Crystal, Symmetry, System, Functional, Remark, Result
interstitial Ta in amorphous Ir₄₅Ta₅₅, -, "relaxed from the largest voids, mean over sites", RPBE on r2SCAN geometries, the same calculation in r2SCAN missed its lab check; a learned potential made the glass; other atoms move most in some hops; single hops understate the barrier to diffusion, activation energy of the lowest-barrier elementary jump 1.50 eV
Q³ α-cristobalite SiO₂(101) surface (4.9 SiOH nm⁻²), -, "band of the Si-O stretch of OH bonded to Si (mixed with the motion of the slab's own bonds; 4 modes per cell) at the reacting site before the step Mg-O-H* + HfCl4 → Mg-O-HfCl3* + HCl (earlier: MgCp2 binds at O-H and loses Cp as CpH, then H2O replaces the grafted group's Cp with OH, releasing CpH), 1.6 nm² cell", r2SCAN+rVV10, "other bonds also changed, which the equation doesn't show", average interatomic distance in the bonds that stretch 1.637 Å; Cartesian interatomic force constant along the bond 25.2 eV/Å²; assigned motion's contribution to the vibrational band 77 %
TS for B penetration into the Al/Co-terminated CoAl(110) surface, -, "1.5 B atoms/nm², between its most stable site on the surface and that up to 2.15 Å deep", rev-vdW-DF2, -, signed vertical distance of B above the clean slab's top atoms -0.32 Å; distance between B and the closest Co atom 1.81 Å; distance between B and the closest Al atom 2.08 Å; Bader charge on B -1.06 e
interstitial O near the interface of amorphous ZrO2 on amorphous Al2O3, -, "5.1 Å into the amorphous Al2O3 from interface 2, bonded to 2 O at charge +2, bonded to 3 Al at charge -2", HISS, one site in one model; a metastable level in HSE06; the defect moves or rebonds away from this site; its depth differs with its charge; the same calculation in HSE06 missed its lab check, +1/0 CTL referenced to the VBM of amorphous ZrO₂ 1.48 eV
O interstitial near the amorphous HfO₂/amorphous InGaZnO₄ interface, -, "0.7 Å into the amorphous InGaZnO4 from interface 2, bonded to 1 Hf + 1 In + 1 O at charge +1, bonded to 2 Hf + 1 In at charge -2, Fermi level at the VBM of amorphous InGaZnO4, against O2 molecules", HISS, one site in one model; the defect moves or rebonds away from this site; not checked against measurements, formation energy for a defect charge of -2 6.31 eV
the aqueous equilibrium [RuO(OH)4] + C6H8O7 ⇌ [RuO2(C6H6O7)(H2O)] + 2 H2O, -, "ligand, in any protonation state: citrate", r2SCAN-D4/SMD//B3LYP-D4 with no outer waters, "not checked against measurements, and ωB97M-V/SMD's mean absolute error on binding constants is 9.3 log units", log K at 25 °C 1.3
"fluorinated bixbyite In2O3(111), with 10.1 F per nm²", -, "etch step *InF3 + *O + HF(g) + HF(g) → *InF3-F + *O-H + HF(g) (HF splitting its H-F bond over InF3 and O, with a second HF as the proton's relay), at a site with one In that starts bonded to O at 2.09, O at 2.17, O at 2.29, F at 2.11, F at 2.16 and F at 2.24 Å, 1.78 nm² cell", r2SCAN+rVV10, "the saddle covers only a later part of the step; the surface has many forms, and lower ones may exist", "In-F distance at the transition state (a bond that the reaction forms) 2.23 Å; F-H distance at the transition state (a bond that the reaction forms) 1.48 Å; O-H distance at the transition state (a bond that the reaction forms) 1.83 Å; transition-state F-H bond length, shorter of the two bonds broken 0.96 Å; transition-state F-H bond length, longer of the two bonds broken 0.97 Å; lower bound for the imaginary wavenumber at the transition state 225 cm⁻¹"
Ge(110) with a single hydrogen atom chemisorbed on each first-layer germanium atom, -, "etch step (*Ge)(*GeH)GeCl2 → the surface without it + GeCl2(g) (GeCl2 leaving; once the site has reacted with 1 HCl), 1.36 nm² cell", transition-state theory on r2SCAN+rVV10, this method missed its lab check on barriers, log10 of the first-order rate constant (s⁻¹) for crossing the reaction barrier at 25 °C -4.9; log10 of the first-order rate constant (s⁻¹) for crossing the reaction barrier at 250 °C 3.3; log10 of the first-order rate constant (s⁻¹) for crossing the reaction barrier at 600 °C 7.7
CF₂C(O)O(ads) on Rh(100), -, -, r2SCAN+rVV10//rev-vdW-DF2, the same calculation in rev-vdW-DF2 missed its lab check, "ΔE_form (ref. H₂O(g), CH₄(g), HF(g), H₂(g)) 3.60 eV"
amorphous oxide of In and Ga in the atomic ratio 3:1, -, "O atom (bonded to 4 In; 2.76 Å from the defect) (the lower in shift of 2 such) at an O vacancy holding one H (charge +1; as H on metal; the missing O was bonded to 4 In; nearest metals In at 2.0 Å, In at 2.2 Å, In at 2.4 Å, In at 2.6 Å and In at 3.3 Å)", r2SCAN, "not checked against measurements; a learned potential made the glass; without the cell's charged background, about 0.2 eV higher per unit of positive charge; with the core hole its sign may differ", "O 1s binding energy shift in the initial-state approximation, relative to the O mean in the pristine film -0.27 eV; initial-state contribution to the O 1s binding energy shift, referenced to the same atom with no defect present 0.03 eV"
a 4-atom Re cluster on monolayer MoTe2, -, "lowest form found, unreacted with the surface", rev-vdW-DF2, the same calculation in r2SCAN+rVV10 missed its lab check; rests on an intact structure that is metastable against reacting with the surface, "E/atom above the bulk metal 3.71 eV; cohesive energy per atom of the adsorbed cluster, including its bonding to the surface, vs. free atoms (positive = bound) 4.37 eV; fragmentation energy into adsorbed clusters of 2 and 2 atoms 4.79 eV"
ferroelectric orthorhombic zirconium dioxide, -, substitutional Zn impurity at the Zr site, r2SCAN, -, zinc Bader net charge at a total defect charge of +2 1.41 e; zinc Bader net charge at a total defect charge of 0 1.40 e; zinc Bader net charge at a total defect charge of -2 1.40 e
bare InAs(110) surface, -, "etch step (*AsF)(*F)2InF → the surface without it + InF3(g) (InF3 leaving; once the site has reacted with 3 F2), 1.57 nm² cell", HSE06-D3(BJ)//r2SCAN+rVV10, not checked against measurements, overall reaction energy to the desorbed products 2.09 eV; E_des of the gaseous product 2.09 eV
α-gallium nitride, -, "N–B complex (Nᵢ–B_Ga), charge +1, Cs symmetry, local vibrational mode: the 7th highest of 8, shared by the defect's B and N, in a phonon gap", r2SCAN, -, kinetic energy distribution (KED) fraction for one gallium atom 2.08 Å from the defect's nitrogen 0.03; polar angle θ of the displacement relative to c (defect N) 10 deg
amorphous oxide with a metal composition of In:Ga:Zn = 1:1:2, -, "Ga atom (bonded to 4 O; 2.54 Å from the defect) at interstitial H (charge -1; as a hydroxyl; nearest metals Zn at 2.4 Å, Zn at 2.5 Å, Zn at 2.5 Å, Ga at 2.5 Å and Zn at 2.9 Å)", LAK on r2SCAN geometries, "such values missed their lab check; a learned potential made the glass; it may ionize in a larger cell; metals trap two of the electrons, and in HSE06 such forms are almost never as stable as charge +1", nuclear quadrupole coupling constant C_Q of ⁷¹Ga -17.7 MHz
"the aqueous conversion of [Mg(C3H2O4)(OH)(H2O)3]⁻ (octahedral, singlet, ligand bound by 2 carboxyl O) to [Mg(C3H2O4)(OH)(H2O)4]⁻ (octahedral, singlet, ligand bound by 1 carboxyl O)", -, "balanced by liquid water; ligand, in any protonation state: malonate", PBE0-D3(BJ)/SMD//B3LYP-D4 with no outer waters, not checked against measurements, standard Gibbs energy change at 25 °C 14.7 kJ mol⁻¹
monoclinic hafnia, "P2₁/c, No. 14", "Zr–Si complex (Zr_Hf–Si_Hf), charge +1, spin 1/2, about C1 symmetry, nucleus: O with 3 Hf at 2.04 to 2.14 Å, 2.7 Å from the atom with the most spin", HSE06, -, ¹⁷O isotropic hyperfine coupling constant -5.64 MHz; anisotropic ¹⁷O hyperfine coupling constant b (A∥ = a + 2b) -5.21 MHz; oxygen-17 quadrupole coupling constant (QCC) 0.62 MHz; quadrupolar asymmetry parameter ηQ 0.79; integrated spin magnetization in the atom's Voronoi volume 0.029 electrons; atomic s spin population ρs (PAW sphere) 0.001 electrons
amorphous oxide of In and Zn in the atomic ratio 1:5, -, "O atom (neighbours Zn at 1.98 Å (which has 4 O), Zn at 2.05 Å (4 O), Zn at 2.05 Å (4 O), In at 2.22 Å (5 O); 2.46 Å from the defect) at an O vacancy (charge +2; the missing O was bonded to 1 In and 3 Zn; nearest metals Zn at 2.2 Å, In at 2.3 Å, Zn at 2.3 Å, Zn at 2.5 Å and Zn at 3.3 Å)", r2SCAN, such values missed their lab check; a learned potential made the glass, C_Q (e²qQ/h) of ¹⁷O -1.28 MHz; ηQ 0.68
"GeH4 adsorbed on 4H-SiC(0001), with one H on each top Si atom", -, "coverage 1.02 per nm², intact", HSE06-D3//r2SCAN+rVV10, not checked against measurements, adsorption energy E_ads (negative = exothermic) -0.23 eV
amorphous oxide of In and Ga in the atomic ratio 1:1, -, "O atom (bonded to 2 In and 1 Ga; 2.57 Å from the defect) at two interstitial H from a split H2 (charge 0; as one H on metal and a hydroxyl; the metals nearest to either H are In at 1.8 Å, Ga at 2.3 Å, In at 2.7 Å, In at 2.7 Å and In at 2.8 Å)", LAK on r2SCAN geometries, such values missed their lab check; a learned potential made the glass, C_Q (e²qQ/h) of ¹⁷O 4.99 MHz
splitting of surface-bound AlI₃ into adsorbed AlI₂ and one iodine adatom on the aluminum-terminated (110) face of Al₃Ti precovered with 15.0 fluorine atoms per square nanometer, -, 1.4 nm² cell, optB88-vdW//rev-vdW-DF2, "the same calculation in rev-vdW-DF2 missed its lab check on clean surfaces' barriers; the surface itself rearranges; it may split as it lands; the layer has a lower arrangement that the search missed; the layer rearranges into a higher form than its reference, and a lower one may exist; may include a further rebuilding of the surface; only an estimate, as no saddle converged", reaction barrier measured from the adsorbed reactant 1.29 eV
SnF4(001), -, "reaction Sn(NH2)3* + F* → Sn vacancy + SnF(NH2)3(g) at a top Sn atom (originally bonded to 6 F), 1.65 nm² cell", rev-vdW-DF2//r2SCAN+rVV10, not checked against measurements, desorption energy of the volatile etch product 4.84 eV
SF₆ adsorbed on the fluorinated wurtzite ZnO(10-10) surface with a surface F density of 11.9 nm⁻², -, "coverage 0.75 per nm², intact", ωB97M-V//r2SCAN+rVV10, "not checked against measurements; the surface is metastable, as it has a lower form", adsorption energy E_ads (negative = exothermic) -0.32 eV
RuTi, Pm-3m, Cd on Ru's site, optB86b-vdW on r2SCAN geometries, not checked against measurements, solution energy of Cd relative to bulk Cd and bulk Ru 2.49 eV